compound	symmetry	case	method	remark	valence band maximum below the vacuum level [eV]
SrHfV<sub>2</sub>O<sub>8</sub> (strontium hafnium vanadium oxide)	C2/m	(001) face, top layer half a plane of Sr, then O, from the bulk band edges	r²SCAN	-	5.7
SrCl<sub>2</sub>·2H<sub>2</sub>O (001) surface	C2/c	top layer H, then O and H, from the bulk band edges	HSE06	-	8.0
LaCuTeSe (112) surface	P2<sub>1</sub>/c	top layer Te (out of La<sub>2</sub>CuTeSe), then La<sub>2</sub>CuSe (out of La<sub>2</sub>CuTeSe) and Se, from the bulk band edges	r²SCAN+rVV10	-	4.8
SrMn<sub>2</sub>Sb<sub>2</sub> (strontium manganese antimonide)	P-3m1	(20-21) face, top layer half a plane of Sr, then Mn, from the bulk band edges	HSE06	-	3.5
In2SiF6	Fmmm	(013) surface, ending in In over F, F and SiF2, from the bulk band edges	r²SCAN+rVV10	-	5.6
YWN<sub>3</sub> (yttrium tungsten nitride)	C2/c	(110) face, top layer half a plane of N, then Y, from the bulk band edges	r²SCAN	-	6.0
KNdW<sub>2</sub>O<sub>8</sub> (potassium neodymium tungsten oxide)	C2/m	(11-1) face, top layer O, then O, from the bulk band edges	r²SCAN	4f levels left out	7.4
olivine-type MgAl<sub>2</sub>S<sub>4</sub> (100) surface	-	top layer Mg, then 2 S, from the bulk band edges	HSE06	-	7.3
černýite (Cu<sub>2</sub>CdSnS<sub>4</sub>)	-	(001) face, top layer half a plane of Cu, then 2 S, from the bulk band edges	r²SCAN	-	5.0
Ag<sub>2</sub>MnCr<sub>2</sub>Se<sub>6</sub> (silver manganese chromium selenide)	C2/m	(010) face, top layer CrSe<sub>2</sub>, then Ag, from the bulk band edges	r²SCAN	-	5.2
BaP<sub>4</sub>Te<sub>2</sub> (001) surface	Pnma	top layer P, then P and BaTe, from the bulk band edges	r²SCAN+rVV10	-	5.1
MnAlSi (manganese aluminum silicide)	I4mm	(110) face, top layer MnAlSi, then MnAlSi, from the bulk band edges	HSE06	-	4.9
SrBr<sub>2</sub>·H<sub>2</sub>O (100) surface	Pnma	top layer Br, then BrH, from the bulk band edges	HSE06	-	7.6
MgTiN<sub>2</sub> (magnesium titanium nitride)	I4<sub>1</sub>/amd	(001) face, top layer N, then MgTi, from the bulk band edges	r²SCAN	-	4.4
BaMg<sub>2</sub>(BO<sub>3</sub>)<sub>2</sub> (001) surface	P-1	top layer MgO, then B, from the bulk band edges	r²SCAN	-	5.6
Ca<sub>2</sub>BN<sub>2</sub>F (100) surface	Pnma	top layer Ca, then F, from the bulk band edges	HSE06	-	3.6
CuBC<sub>4</sub>N<sub>4</sub> (211) surface	P-43m	top layer N, then C (out of 3 C) and N, from the bulk band edges	HSE06	-	8.5
intermetallic Na<sub>2</sub>AuBi (100) surface	Cmcm	top layer Na, then AuBi, from the bulk band edges	HSE06	-	2.6
Zn3BeS4	P-43m	(110) surface, ending in S over 2 Zn, from the bulk band edges	r²SCAN	-	6.4
monoclinic Y<sub>2</sub>O<sub>3</sub> (20-1) surface	C2/m	top layer O, then O and 2 Y, from the bulk band edges	r²SCAN	-	6.5
BaSrSeS	R3m	(10-14) surface, ending in BaSrSeS over BaSrSeS, from the bulk band edges	HSE06	-	4.9
CaGe(PO4)2	C2/m	(001) surface, ending in half a plane of Ca over O, from the bulk band edges	HSE06	-	6.0
BiOS	I4/mmm	(101) surface, ending in Bi over O, from the bulk band edges	HSE06	-	4.4
wollastonite-type CaGeO<sub>3</sub> (001) surface	-	top layer O, then Ca and GeO, from the bulk band edges	HSE06	-	7.4
Na<sub>2</sub>BaMg(PO<sub>4</sub>)<sub>2</sub> (10-10) surface	P-3	top layer O, then NaPO, from the bulk band edges	HSE06	-	8.1
Mg<sub>3</sub>BN<sub>3</sub> (100) surface	P4/mmm	top layer half a plane of Mg<sub>2</sub>N, then MgBN<sub>2</sub>, from the bulk band edges	HSE06	-	3.3
sinhalite (MgAlBO<sub>4</sub>)	-	(121) face, top layer half a plane of O, then 3 O, from the bulk band edges	HSE06	-	9.1
Cs3NaPt2(CN)8·3H2O	C2/c	(010) surface, ending in Cs (out of CsH2) over Pt2C8N6, 2 N, 2 H (out of CsH2) and 4 H, from the bulk band edges	r²SCAN+rVV10	-	5.9
marcasite FeTe<sub>2</sub> (101) surface	Pnnm	top layer Te, then Fe, from the bulk band edges	HSE06	-	4.8
gamma-MnP<sub>4</sub> (001) surface	-	top layer P, then P and Mn, from the bulk band edges	HSE06	-	5.8
CuCoO<sub>3</sub> (copper cobalt oxide)	R-3	(01-12) face, top layer 2 O, then CuCo, from the bulk band edges	r²SCAN+U	-	6.4
Tb2CuGe4O12	P-1	(010) surface, ending in O over Ge, O and O, from the bulk band edges	HSE06	4f levels left out	8.8